[r2SCAN] Tl4O(CO3) (P21/m): density = 7.99 g/cm³, energy above competing phases = 35 meV/atom, cohesive energy = 4.04 eV/atom
[r2SCAN+rVV10] Zn3ZrS5 (P63/mmc): net magnetic moment = 0.0 μB per atom
[r2SCAN] TlIn3S5 (C2/m): bulk modulus = 38 GPa
[r2SCAN] Co3H2 (P-31c): largest atomic moment = 1.65 μB, magnetisation = 1.61 T, size of the spin polarisation at Fermi level = 76 %, lead of parallel spins over the best other order = 93 meV per magnetic atom
[r2SCAN] AuTaO4 (P21/m): density = 9.59 g/cm³, energy above competing phases = -29 meV/atom, cohesive energy = 5.68 eV/atom
[r2SCAN] YMgNi4 (F-43m): formation energy = -0.3 eV per atom
[r2SCAN] ZrTi2Fe2Rh3Sn3 (P3m1): volume = 17 Å³ per atom
[r2SCAN] Co2PtB (Cmcm): largest atomic moment = 1.52 μB, magnetisation = 0.83 T, size of the spin polarisation at Fermi level = 44 %, lead of parallel spins over the best other order = 32 meV per magnetic atom
[r2SCAN+U+rVV10] Fe12O15(OH)6·H2O (C2): bulk modulus = 86 GPa
[r2SCAN+U] FeF3 (iron(III) fluoride) (I-4): net magnetic moment = 0.0 μB per atom
[r2SCAN] Rh2O3 (rhodium(III) oxide) (R-3c): formation energy = -0.9 eV per atom [experimental value: Rh2O3 (phase not stated): formation enthalpy -383 kJ/mol (298 K)]
[PBEsol] Nb12Mn3Fe (Fm-3): shear modulus = 58 GPa, Young's modulus = 158 GPa
[r2SCAN] MgNiAl5 (Pmmn): volume = 16 Å³ per atom
[r2SCAN] SrV2O4Se2 (P-1): formation energy = -2.2 eV per atom
[HSE06+D3] PtN2O7 (P-1): theoretical band gap = 3.3 eV
[diffusion Monte Carlo on cohesion (with LDA's fixed nodes, against r2SCAN)] Cs2SiAs2 (Ibam): correction by diffusion Monte Carlo to the cohesive energy = 0.08 eV per atom
[r2SCAN] Pr5GdO8 (P3m1) (remark: 4f moments left out): net magnetic moment = 0.0 μB per atom
[HSE06] CaB4O7 (calcium tetraborate) (P41212): theoretical band gap = 8.6 eV
[r2SCAN+rVV10] NiTi2Te5 (P63/mmc): theoretical band gap = 0.0 eV
[r2SCAN] Mn2Cu3Ga (R-3m), (21-31) surface: surface energy = 1.8 J/m²
[r2SCAN+rVV10] CuSnP (C2/m): theoretical band gap = 0.0 eV
[r2SCAN] ZrAl3-type Pd3Tl (I4/mmm): shear modulus = 46 GPa, Young's modulus = 126 GPa
[r2SCAN] Ti2FeSb3 (P63/mmc): density = 6.79 g/cm³, cohesive energy = 3.95 eV/atom, states at Fermi level = 0.504 per eV per atom
[r2SCAN] Mg3TcRuIn5 (R3m), without spin polarization: formation energy = -0.1 eV per atom
[r2SCAN] Fe2PdAg (R-3m) (remark: the magnetic order is undecided): largest atomic moment = 3.17 μB, magnetisation = 1.25 T, size of the spin polarisation at Fermi level = 42 %, lead of parallel spins over the best other order = 0.0 meV per magnetic atom
[r2SCAN] MnCo2Ir (Cmcm): volume = 13 Å³ per atom
[PBEsol+DMFT at 600 K with a fixed double counting, paramagnetic] NbFeSi (Pnma), double counting: fixed, bands: pbesol, kelvin: 600: paramagnet's gap by DMFT = 0.0 eV, mass enhancement by DMFT = 2.50, electronic heat capacity coefficient γ by DMFT, per formula unit = 27.4 mJ/(mol K²), paramagnet's largest lasting local moment along one axis by DMFT = 1.10 μB, largest instantaneous local moment along one axis by DMFT = 1.97 μB
[PBEsol] L12 ScAl3 (Pm-3m): net magnetic moment = 0.0 μB per atom
[r2SCAN+U] CoAlO3 (C2/m): formation energy = -2.2 eV per atom
[r2SCAN+rVV10] Ag3Ga2P3 (Pm): formation energy = -0.2 eV per atom
[the RPA on the volume (on r2SCAN's orbitals)] ThCo2 (I41/amd): volume by the RPA = 18.52 Å³ per atom
[r2SCAN] Fe6TeO12 (R-3), (3-1-21) surface (remark: perhaps lowered by a distortion): surface energy = 1.0 J/m²